Computed values

Q: What does DFT (r2SCAN) give for triclinic AgTeO (P1) (-3% biaxial strain parallel to (001), zero out-of-plane strain)?
A: The lowest optical phonon at the zone centre (negative if imaginary) is 39.45 cm⁻¹, the mean electronic relative permittivity is 9.197 and the long-wavelength refractive index (mean over directions) is 3.033.

Q: What does hybrid DFT (HSE06) give for Hf3Mn2Pd (P4/mmm)?
A: The lowest optical phonon at the zone centre (negative if imaginary) is 72.92 cm⁻¹.

Task: estimate the DFT (r2SCAN) result for MgCdO2 (R3m) (at 4 GPa).
Answer: lowest optical phonon at the zone centre (negative if imaginary) 78.96 cm⁻¹

Q: What does PET-OMat-S (machine-learned potential) give for trigonal Al3N2P (P31m)?
A: The lowest optical phonon at the zone centre (negative if imaginary) is 168.5 cm⁻¹, the mean lattice thermal conductivity at 300 K is 31.55 W/(m K), the lattice thermal conductivity across the c axis at 300 K is 30.33 W/(m K), the lattice thermal conductivity along the c axis at 300 K is 34.00 W/(m K) and the mean lattice thermal conductivity at 300 K with a single isotope of each element is 31.56 W/(m K).

Task: estimate the DFT (LDA) result for orthorhombic TiAuZnAl (Pmmm).
Answer: lowest optical phonon at the zone centre (negative if imaginary) 109.3 cm⁻¹

Task: estimate the DFT (r2SCAN) result for chalcopyrite MgSiP2 (+1% [100] uniaxial strain).
Answer: lowest optical phonon at the zone centre (negative if imaginary) 134.0 cm⁻¹, mean lattice thermal conductivity at 300 K 25.94 W/(m K), lattice thermal conductivity across the c axis at 300 K 26.29 W/(m K), lattice thermal conductivity along the c axis at 300 K 25.25 W/(m K) and mean lattice thermal conductivity at 300 K with a single isotope of each element 26.55 W/(m K)

Q: What does hybrid DFT (HSE06) give for MnCo2Sn (Fm-3m) (+1.5% biaxial strain in the (001) plane) (remark: doubtful)?
A: The lowest optical phonon at the zone centre (negative if imaginary) is 149.3 cm⁻¹.

Q: What does DFT (PBEsol) give for rhombohedral InAl3PSb3 (R3m) (-2% [11-20] uniaxial strain)?
A: The lowest optical phonon at the zone centre (negative if imaginary) is 37.87 cm⁻¹.

Q: What does PET-OMAD-S (machine-learned potential) give for tetragonal Ti2Rh (I4/mmm) (-1.2% (001) biaxial strain)?
A: The lowest optical phonon at the zone centre (negative if imaginary) is 184.1 cm⁻¹.

Q: What does DFT (r2SCAN) give for hexagonal VSe (P6_3/mmc) (+2% [0001] uniaxial strain) (remark: not the ground state)?
A: The lowest optical phonon at the zone centre (negative if imaginary) is 147.5 cm⁻¹.

Q: What does DFT (PBEsol) give for cubic ordered Mg0.75Zn0.25Se (P-43m)?
A: The lowest optical phonon at the zone centre (negative if imaginary) is 71.51 cm⁻¹, the mean electronic relative permittivity is 5.324, the long-wavelength refractive index (mean over directions) is 2.308 and the birefringence (extraordinary less ordinary index) is 0.000.

Q: What does PET-OMAD-S (machine-learned potential) give for Sc2B3C (Imm2)?
A: The lowest optical phonon at the zone centre (negative if imaginary) is 273.9 cm⁻¹.

Q: What does PET-OMat-S (machine-learned potential) give for rhombohedral ordered HgSe0.8Te0.2 (R3m)?
A: The lowest optical phonon at the zone centre (negative if imaginary) is 16.53 cm⁻¹.

Q: What does DFT (PBEsol) give for monoclinic CsC2O2 (C2/m)?
A: The lowest optical phonon at the zone centre (negative if imaginary) is 52.02 cm⁻¹, the mean electronic relative permittivity is 2.773 and the long-wavelength refractive index (mean over directions) is 1.665.

Task: estimate the DFT (r2SCAN) result for tetragonal CaAgPO4 (I-4).
Answer: lowest optical phonon at the zone centre (negative if imaginary) 68.89 cm⁻¹, mean electronic relative permittivity 2.644, long-wavelength refractive index (mean over directions) 1.626 and birefringence (extraordinary less ordinary index) -0.015

Task: estimate the hybrid DFT (HSE06) result for orthorhombic SrO2 (Cmcm).
Answer: lowest optical phonon at the zone centre (negative if imaginary) 100.8 cm⁻¹

Q: What does PET-OMat-S (machine-learned potential) give for Y2Se3 (C2/m) (+3% biaxial strain in the (001) plane)?
A: The lowest optical phonon at the zone centre (negative if imaginary) is 65.23 cm⁻¹.

Task: estimate the MACE-MPA-0 (machine-learned potential) result for orthorhombic SnZn4S5 (Imm2) (cell parameters taken from SnZn4Se5).
Answer: lowest optical phonon at the zone centre (negative if imaginary) -80.70 cm⁻¹

Q: What does DFT (PBEsol) give for In2Al3As2Sb3 (R3m)?
A: The lowest optical phonon at the zone centre (negative if imaginary) is 32.89 cm⁻¹.

Q: What does DFT (PBEsol) give for hexagonal BaLaZn4 (P6/mmm)?
A: The lowest optical phonon at the zone centre (negative if imaginary) is 44.72 cm⁻¹.

Task: estimate the DFT (r2SCAN) result for rhombohedral CaAl2ZrO6 (R3).
Answer: lowest optical phonon at the zone centre (negative if imaginary) 175.0 cm⁻¹, mean electronic relative permittivity 3.855, long-wavelength refractive index (mean over directions) 1.963 and birefringence (extraordinary less ordinary index) -0.065

Q: What does DFT (PBEsol) give for hexagonal HfSe (P6_3/mmc)?
A: The lowest optical phonon at the zone centre (negative if imaginary) is 116.4 cm⁻¹.

Task: estimate the DFT (LDA) result for hexagonal LiAuC2 (P-6m2).
Answer: lowest optical phonon at the zone centre (negative if imaginary) 123.6 cm⁻¹

Task: estimate the PET-MAD-S 1.6 (machine-learned potential) result for orthorhombic YSc6InN8 (Cmmm).
Answer: lowest optical phonon at the zone centre (negative if imaginary) 133.3 cm⁻¹